Computed values

GGA-PBE run on Co3Ge2 (P-6m2), Si substituting for Ge (8-fold site), 1 in 12 finished: DOS within ~0.4 eV of E_F = 1.038 states/eV per atom, spin polarization P close to the Fermi level = -41.24 %, M_tot per cell = 12.74 μB, largest atomic spin magnetic moment = 0.905 μB
MS2 run on TaPbSe2 (P-6m2) (remark: doubtful) finished: DOS within ~0.4 eV of E_F = 0.322 states/eV per atom